Computed values

When a-C0.59H0.41 (1.643 g/cc) is calculated with r²SCAN+rVV10 (remark: a learned potential made the glass), the vibrational specific heat (harmonic, T = 500 K) is 1.70 J/(g K) and the vibrational specific heat (harmonic, T = 600 K) is 1.95 J/(g K). When a-Si0.72Y0.21Al0.07O0.38N0.98 is calculated with r²SCAN+rVV10 (remark: a learned potential made the glass), the vibrational specific heat (harmonic, T = 500 K) is 0.778 J/(g K) and the vibrational specific heat (harmonic, T = 600 K) is 0.827 J/(g K). When a-H46Si30N14O10 (1.978 g/cc) is calculated with r²SCAN+rVV10 (remark: a learned potential made the glass), the vibrational specific heat (harmonic, T = 100 K) is 0.315 J/(g K), the vibrational specific heat (harmonic, T = 150 K) is 0.485 J/(g K), the vibrational specific heat (harmonic, T = 200 K) is 0.644 J/(g K), the vibrational specific heat (harmonic, T = 250 K) is 0.795 J/(g K), the vibrational specific heat (harmonic, T = 300 K) is 0.931 J/(g K) and the vibrational specific heat (harmonic, T = 400 K) is 1.15 J/(g K). When a-B0.45C0.05N0.4H0.1 (2.497 g/cc) is calculated with r²SCAN+rVV10 (remark: a learned potential made the glass), the vibrational specific heat (harmonic, T = 500 K) is 1.41 J/(g K) and the vibrational specific heat (harmonic, T = 600 K) is 1.58 J/(g K). We ran r²SCAN+rVV10 on amorphous Ge28Te62Se10 (remark: a learned potential made the glass) and found that its vibrational specific heat (harmonic, T = 500 K) is 0.230 J/(g K) and its vibrational specific heat (harmonic, T = 600 K) is 0.230 J/(g K). When a-Si0.51Sr0.3Al0.19O1.19N0.28 is calculated with r²SCAN+rVV10 (remark: a learned potential made the glass), the vibrational specific heat (harmonic, T = 500 K) is 0.739 J/(g K) and the vibrational specific heat (harmonic, T = 600 K) is 0.779 J/(g K). We ran DFT-r2SCAN on amorphous Cu20Ni20P20Pd40 alloy (remark: a learned potential made the glass) and found that its vibrational specific heat (harmonic, T = 500 K) is 0.331 J/(g K) and its vibrational specific heat (harmonic, T = 600 K) is 0.334 J/(g K). We ran r²SCAN+rVV10 on amorphous Zn46In26Hf15Ga13 oxide (remark: a learned potential made the glass) and found that its vibrational specific heat (harmonic, T = 100 K) is 0.182 J/(g K), its vibrational specific heat (harmonic, T = 150 K) is 0.260 J/(g K), its vibrational specific heat (harmonic, T = 200 K) is 0.320 J/(g K), its vibrational specific heat (harmonic, T = 250 K) is 0.363 J/(g K), its vibrational specific heat (harmonic, T = 300 K) is 0.394 J/(g K) and its vibrational specific heat (harmonic, T = 400 K) is 0.432 J/(g K). When a-ZrO2-TiO2-SiO2 (30 mol% TiO2 and 12 mol% SiO2, balance ZrO2) is calculated with r²SCAN+rVV10 (remark: a learned potential made the glass), the vibrational specific heat (harmonic, T = 100 K) is 0.194 J/(g K), the vibrational specific heat (harmonic, T = 150 K) is 0.312 J/(g K), the vibrational specific heat (harmonic, T = 200 K) is 0.406 J/(g K), the vibrational specific heat (harmonic, T = 250 K) is 0.476 J/(g K), the vibrational specific heat (harmonic, T = 300 K) is 0.529 J/(g K) and the vibrational specific heat (harmonic, T = 400 K) is 0.597 J/(g K). When a-ZrO2-TiO2-WO3 (molar ratio 50:33:17) is calculated with r²SCAN+rVV10 (remark: a learned potential made the glass), the vibrational specific heat (harmonic, T = 500 K) is 0.547 J/(g K) and the vibrational specific heat (harmonic, T = 600 K) is 0.567 J/(g K). When amorphous Zr68Hf16Y16 oxide is calculated with r²SCAN+rVV10 (remark: a learned potential made the glass), the vibrational specific heat (harmonic, T = 100 K) is 0.162 J/(g K), the vibrational specific heat (harmonic, T = 150 K) is 0.253 J/(g K), the vibrational specific heat (harmonic, T = 200 K) is 0.323 J/(g K), the vibrational specific heat (harmonic, T = 250 K) is 0.374 J/(g K), the vibrational specific heat (harmonic, T = 300 K) is 0.411 J/(g K) and the vibrational specific heat (harmonic, T = 400 K) is 0.457 J/(g K). When a-Se86As14 is calculated with r²SCAN+rVV10 (remark: a learned potential made the glass), the vibrational specific heat (harmonic, T = 500 K) is 0.312 J/(g K) and the vibrational specific heat (harmonic, T = 600 K) is 0.314 J/(g K). When a-Hf0.51Al0.49O0.99N0.51 is calculated with r²SCAN+rVV10 (remark: a learned potential made the glass), the vibrational specific heat (harmonic, T = 500 K) is 0.424 J/(g K) and the vibrational specific heat (harmonic, T = 600 K) is 0.442 J/(g K). We ran r²SCAN+rVV10 on a-Se37S29Ge18In16 (remark: a learned potential made the glass) and found that its vibrational specific heat (harmonic, T = 500 K) is 0.346 J/(g K) and its vibrational specific heat (harmonic, T = 600 K) is 0.349 J/(g K). When amorphous Fe71P18Mo6B5 alloy is calculated with DFT-r2SCAN (remark: a learned potential made the glass), the vibrational specific heat (harmonic, T = 100 K) is 0.239 J/(g K), the vibrational specific heat (harmonic, T = 150 K) is 0.332 J/(g K), the vibrational specific heat (harmonic, T = 200 K) is 0.384 J/(g K), the vibrational specific heat (harmonic, T = 250 K) is 0.414 J/(g K), the vibrational specific heat (harmonic, T = 300 K) is 0.433 J/(g K) and the vibrational specific heat (harmonic, T = 400 K) is 0.454 J/(g K). When a-Ta2O5-Nb2O5-Bi2O3-GeO2 (molar ratio 55:15.3:9.9:19.8) is calculated with r²SCAN+rVV10 (remark: a learned potential made the glass), the vibrational specific heat (harmonic, T = 500 K) is 0.376 J/(g K) and the vibrational specific heat (harmonic, T = 600 K) is 0.390 J/(g K). We ran r²SCAN+rVV10 on a-ZnO-SnO2-In2O3-Ga2O3 (molar ratio 41.5:32.7:13.2:12.6) (remark: a learned potential made the glass) and found that its vibrational specific heat (harmonic, T = 500 K) is 0.487 J/(g K) and its vibrational specific heat (harmonic, T = 600 K) is 0.502 J/(g K). When a-Si0.5La0.39Zr0.11O1.31N0.33 is calculated with r²SCAN+rVV10 (remark: a learned potential made the glass), the vibrational specific heat (harmonic, T = 100 K) is 0.185 J/(g K), the vibrational specific heat (harmonic, T = 150 K) is 0.272 J/(g K), the vibrational specific heat (harmonic, T = 200 K) is 0.341 J/(g K), the vibrational specific heat (harmonic, T = 250 K) is 0.396 J/(g K), the vibrational specific heat (harmonic, T = 300 K) is 0.439 J/(g K) and the vibrational specific heat (harmonic, T = 400 K) is 0.500 J/(g K). We ran r²SCAN+rVV10 on amorphous Si73Zr20Ca7 oxynitride with 42% N (remark: a learned potential made the glass) and found that its vibrational specific heat (harmonic, T = 100 K) is 0.205 J/(g K), its vibrational specific heat (harmonic, T = 150 K) is 0.333 J/(g K), its vibrational specific heat (harmonic, T = 200 K) is 0.442 J/(g K), its vibrational specific heat (harmonic, T = 250 K) is 0.534 J/(g K), its vibrational specific heat (harmonic, T = 300 K) is 0.609 J/(g K) and its vibrational specific heat (harmonic, T = 400 K) is 0.720 J/(g K). We ran DFT-r2SCAN on amorphous Fe49Co27B14Al10 alloy (remark: a learned potential made the glass; some cells are partly ordered) and found that its vibrational specific heat (harmonic, T = 500 K) is 0.501 J/(g K) and its vibrational specific heat (harmonic, T = 600 K) is 0.508 J/(g K). We ran r²SCAN+rVV10 on a-SnO2-MgO (molar ratio 70:30) (remark: a learned potential made the glass) and found that its vibrational specific heat (harmonic, T = 500 K) is 0.510 J/(g K) and its vibrational specific heat (harmonic, T = 600 K) is 0.528 J/(g K). When amorphous TiO2-doped SiO2 (12 mol% TiO2) is calculated with r²SCAN+rVV10 (remark: a learned potential made the glass; the cells have voids), the vibrational specific heat (harmonic, T = 100 K) is 0.259 J/(g K), the vibrational specific heat (harmonic, T = 150 K) is 0.405 J/(g K), the vibrational specific heat (harmonic, T = 200 K) is 0.529 J/(g K), the vibrational specific heat (harmonic, T = 250 K) is 0.633 J/(g K), the vibrational specific heat (harmonic, T = 300 K) is 0.721 J/(g K) and the vibrational specific heat (harmonic, T = 400 K) is 0.854 J/(g K). When a-Si0.72Ca0.17Al0.11O0.56N0.81 is calculated with r²SCAN+rVV10 (remark: a learned potential made the glass), the vibrational specific heat (harmonic, T = 500 K) is 0.936 J/(g K) and the vibrational specific heat (harmonic, T = 600 K) is 0.996 J/(g K). When amorphous Ge34Sb31Te35 is calculated with r²SCAN+rVV10 (remark: a learned potential made the glass), the vibrational specific heat (harmonic, T = 500 K) is 0.230 J/(g K) and the vibrational specific heat (harmonic, T = 600 K) is 0.231 J/(g K).